DFT results

compound & space group & functional & result \\
\hline
Ga1 Pt1 Sr2 & R3m, No. 160 & r2SCAN+rVV10 & EFG tensor eigenvalue Vzz for Pt 26.0 ×10²¹ V/m²; asymmetry parameter of the electric field gradient at Pt 0.00 \\
Cd1 F12 Hg4 & I4/mmm, No. 139 & r2SCAN meta-GGA & EFG tensor eigenvalue Vzz for Hg -8.85 ×10²¹ V/m²; asymmetry parameter of the electric field gradient at Hg 0.26; Hg NQCC (absolute value) 82.8 MHz; highest ν_NQR(Hg) 41.9 MHz \\
Ba1 Br8 Hg1 Sn2 & P-1, No. 2 & r2SCAN+rVV10 & EFG tensor eigenvalue Vzz for Hg -38.6 ×10²¹ V/m²; asymmetry parameter of the electric field gradient at Hg 0.33 \\
Au2 Si1 Y1 & Cmcm, No. 63 & r2SCAN meta-GGA & EFG tensor eigenvalue Vzz for Au -9.31 ×10²¹ V/m²; asymmetry parameter of the electric field gradient at Au 0.94; Au NQCC (absolute value) 123 MHz; highest ν_NQR(Au) 70.1 MHz \\
Sc5Pt2Te2 & Cmce & r2SCAN meta-GGA & EFG tensor eigenvalue Vzz for Pt -8.61 ×10²¹ V/m²; asymmetry parameter of the electric field gradient at Pt 0.77 \\
Au2 Ba3 Zn2 & Immm, No. 71 & r2SCAN meta-GGA & EFG tensor eigenvalue Vzz for Au 22.4 ×10²¹ V/m²; asymmetry parameter of the electric field gradient at Au 0.22; Au NQCC (absolute value) 297 MHz; highest ν_NQR(Au) 150 MHz \\
Au1 Hf2 N1 Ti1 & P4/mmm, No. 123 & r2SCAN meta-GGA & EFG tensor eigenvalue Vzz for Hf -26.3 ×10²¹ V/m²; asymmetry parameter of the electric field gradient at Hf 0.09; Hf NQCC (absolute value) 2145 MHz; highest ν_NQR(Hf) 459 MHz \\
Ca2IrAgN & P4/mmm & r2SCAN meta-GGA & EFG tensor eigenvalue Vzz for Ir -51.7 ×10²¹ V/m²; asymmetry parameter of the electric field gradient at Ir 0.00 \\
Ba3AuO & C2/m & r2SCAN+rVV10 & EFG tensor eigenvalue Vzz for Au 28.5 ×10²¹ V/m²; asymmetry parameter of the electric field gradient at Au 0.13; Au NQCC (absolute value) 377 MHz; highest ν_NQR(Au) 189 MHz \\
Ir2 Sm5 & C2/c, No. 15 & r2SCAN meta-GGA & EFG tensor eigenvalue Vzz for Ir 22.0 ×10²¹ V/m²; asymmetry parameter of the electric field gradient at Ir 0.61; Ir NQCC (absolute value) 435 MHz; highest ν_NQR(Ir) 231 MHz \\
Ca1 In3 Ir1 & Pnma, No. 62 & r2SCAN meta-GGA & EFG tensor eigenvalue Vzz for Ir -4.93 ×10²¹ V/m²; asymmetry parameter of the electric field gradient at Ir 0.67 \\
Ge2 Ir1 Rh1 Zn4 & P-6m2, No. 187 & r2SCAN meta-GGA & EFG tensor eigenvalue Vzz for Ir -5.20 ×10²¹ V/m²; asymmetry parameter of the electric field gradient at Ir 0.00; Ir NQCC (absolute value) 103 MHz; highest ν_NQR(Ir) 51.3 MHz \\
Au1 Zn2 & Cmcm, No. 63 & r2SCAN meta-GGA & EFG tensor eigenvalue Vzz for Au -11.2 ×10²¹ V/m²; asymmetry parameter of the electric field gradient at Au 0.43; Au NQCC (absolute value) 149 MHz; highest ν_NQR(Au) 76.6 MHz \\
Au1 Mn3 Pt12 & P4/mmm, No. 123 & r2SCAN meta-GGA & EFG tensor eigenvalue Vzz for Au 3.71 ×10²¹ V/m²; asymmetry parameter of the electric field gradient at Au 0.00; Au NQCC (absolute value) 49.0 MHz; highest ν_NQR(Au) 24.5 MHz \\
P2 Sb1 Y4 & Cmcm, No. 63 & r2SCAN+rVV10 & EFG tensor eigenvalue Vzz for P -0.96 ×10²¹ V/m²; asymmetry parameter of the electric field gradient at P 0.18 \\
Au1 Na3 S2 & R-3c, No. 167 & r2SCAN meta-GGA & EFG tensor eigenvalue Vzz for Au -61.2 ×10²¹ V/m²; asymmetry parameter of the electric field gradient at Au 0.00 \\
HgIn4P4S & R3m & r2SCAN+rVV10 & EFG tensor eigenvalue Vzz for Hg -23.2 ×10²¹ V/m²; asymmetry parameter of the electric field gradient at Hg 0.00; Hg NQCC (absolute value) 218 MHz; highest ν_NQR(Hg) 109 MHz \\
Ni3IrGa4 & I4/mmm & r2SCAN meta-GGA & EFG tensor eigenvalue Vzz for Ir 4.04 ×10²¹ V/m²; asymmetry parameter of the electric field gradient at Ir 0.00; Ir NQCC (absolute value) 79.7 MHz; highest ν_NQR(Ir) 39.8 MHz \\
Al3 Ir4 Ti1 & I4/mmm, No. 139 & r2SCAN meta-GGA & EFG tensor eigenvalue Vzz for Ir 11.6 ×10²¹ V/m²; asymmetry parameter of the electric field gradient at Ir 0.19 \\
Ba6 In2 Pt1 & P2_1/c, No. 14 & r2SCAN meta-GGA & EFG tensor eigenvalue Vzz for Pt -5.52 ×10²¹ V/m²; asymmetry parameter of the electric field gradient at Pt 0.89 \\
VPd6Ag5 & Cmmm & r2SCAN meta-GGA & EFG tensor eigenvalue Vzz for V -1.82 ×10²¹ V/m²; asymmetry parameter of the electric field gradient at V 0.93; V NQCC (absolute value) 2.29 MHz; highest ν_NQR(V) 0.445 MHz \\
Ag3 Au2 Zr2 & Cmmm, No. 65 & r2SCAN meta-GGA & EFG tensor eigenvalue Vzz for Au 20.2 ×10²¹ V/m²; asymmetry parameter of the electric field gradient at Au 0.18 \\
Ge1 Mn1 Pt1 & P-6m2, No. 187 & r2SCAN meta-GGA & EFG tensor eigenvalue Vzz for Pt 9.25 ×10²¹ V/m²; asymmetry parameter of the electric field gradient at Pt 0.00 \\
Al1 Au1 Hf2 & Amm2, No. 38 & r2SCAN meta-GGA & EFG tensor eigenvalue Vzz for Au 37.5 ×10²¹ V/m²; asymmetry parameter of the electric field gradient at Au 0.05; Au NQCC (absolute value) 496 MHz; highest ν_NQR(Au) 248 MHz \\
BaPt2Al3 & Cmcm & r2SCAN meta-GGA & EFG tensor eigenvalue Vzz for Pt -13.9 ×10²¹ V/m²; asymmetry parameter of the electric field gradient at Pt 0.12 \\
Au1 Ir5 Y6 & Immm, No. 71 & r2SCAN meta-GGA & EFG tensor eigenvalue Vzz for Au -2.26 ×10²¹ V/m²; asymmetry parameter of the electric field gradient at Au 0.47; Au NQCC (absolute value) 29.9 MHz; highest ν_NQR(Au) 15.5 MHz \\
B2 Co1 Ir1 Y1 & I-4m2, No. 119 & r2SCAN meta-GGA & EFG tensor eigenvalue Vzz for Ir 23.9 ×10²¹ V/m²; asymmetry parameter of the electric field gradient at Ir 0.00; Ir NQCC (absolute value) 471 MHz; highest ν_NQR(Ir) 235 MHz \\
As1 Au1 C2 Hf4 & P-6m2, No. 187 & r2SCAN meta-GGA & EFG tensor eigenvalue Vzz for Au -39.5 ×10²¹ V/m²; asymmetry parameter of the electric field gradient at Au 0.00; Au NQCC (absolute value) 522 MHz; highest ν_NQR(Au) 261 MHz; EFG tensor eigenvalue Vzz for C 0.01 ×10²¹ V/m² \\
Al2 Pd3 Pt1 Y2 & P3m1, No. 156 & r2SCAN meta-GGA & EFG tensor eigenvalue Vzz for Pt 2.67 ×10²¹ V/m²; asymmetry parameter of the electric field gradient at Pt 0.00 \\
Ni1 Pt1 Ru1 Ti1 & Pmmm, No. 47 & r2SCAN meta-GGA & EFG tensor eigenvalue Vzz for Pt 11.9 ×10²¹ V/m²; asymmetry parameter of the electric field gradient at Pt 0.31 \\
Zr3Pt4Si4 & Immm & r2SCAN meta-GGA & EFG tensor eigenvalue Vzz for Pt -9.53 ×10²¹ V/m²; asymmetry parameter of the electric field gradient at Pt 0.17 \\
Cu5 Pt1 Zn6 & Immm, No. 71 & r2SCAN meta-GGA & EFG tensor eigenvalue Vzz for Pt -4.95 ×10²¹ V/m²; asymmetry parameter of the electric field gradient at Pt 0.45 \\